DFT results

MoWO₄ (Cmmm), temperature: 300 | Boltzmann equation in r2SCAN+U (remark: without scattering by spins) | average lattice thermal conductivity at 300 K (r2SCAN+U) 39.9 W/m·K | κ_lat along the lowest-conductivity axis (T = 300 K, BTE, r²SCAN+U) 25.76 W/m·K | κ_L,max/κ_L,min at 300 K from the r²SCAN+U phonon BTE 2.58
CaCuO2 (P4/mmm), temperature: 300 | Boltzmann equation in r2SCAN+U (remark: without scattering by spins) | average lattice thermal conductivity at 300 K (r2SCAN+U) 10.0 W/m·K | κ_lat along the lowest-conductivity axis (T = 300 K, BTE, r²SCAN+U) 7.59 W/m·K | κ_L,max/κ_L,min at 300 K from the r²SCAN+U phonon BTE 1.48
HfMn₂O₆ (P-31m), temperature: 300 | Boltzmann equation in r2SCAN+U (remark: without scattering by spins) | average lattice thermal conductivity at 300 K (r2SCAN+U) 20.9 W/m·K | κ_lat along the lowest-conductivity axis (T = 300 K, BTE, r²SCAN+U) 18.71 W/m·K | κ_L,max/κ_L,min at 300 K from the r²SCAN+U phonon BTE 1.17
FeAsO₄ (Cmmm), temperature: 300 | Boltzmann equation in r2SCAN+U (remark: without scattering by spins) | average lattice thermal conductivity at 300 K (r2SCAN+U) 24.8 W/m·K | κ_lat along the lowest-conductivity axis (T = 300 K, BTE, r²SCAN+U) 13.32 W/m·K | κ_L,max/κ_L,min at 300 K from the r²SCAN+U phonon BTE 2.45